Computed values

formula  symmetry  system  method  result
FeOCl-type TiNBr  -  under biaxial strain of +1.5% in the (001) plane, other dimensions fixed  PET-OMAD-S+D3(BJ) (machine-learned potential)  total energy per atom referenced to zero strain 5.855 meV atom⁻¹; mean biaxial stress (tension positive) 3.603 GPa
In3GaP2As2  Cm  +1% uniaxial strain along [010], other dimensions held  GGA-PBEsol  total energy per atom referenced to zero strain 0.837 meV atom⁻¹; uniaxial stress (tension positive) 1.105 GPa